Calculated properties

| compound | method | remark | activation barrier from the adsorbed reactant [eV] |
|---|---|---|---|
| Br transfer from adsorbed SiHBr to the Si/Ti-terminated C54-TiSi<sub>2</sub>(131) surface (unit cell with a < b < c) to give SiH* and Br* | r2SCAN+rVV10//rev-vdW-DF2 | the same calculation in rev-vdW-DF2 missed its lab check | 0.06 |
| reaction Mo(CH3C(CH2)(CH3)N)((CH3)3CN)* → Mo((CH3)3CN)* + CH3C(CH2)(CH3)N* on Si-terminated hexagonal MoSi2(10-11) | r2SCAN+rVV10//rev-vdW-DF2 | the same calculation in rev-vdW-DF2 missed its lab check; the saddle has no imaginary mode on a rigid slab | 1.15 |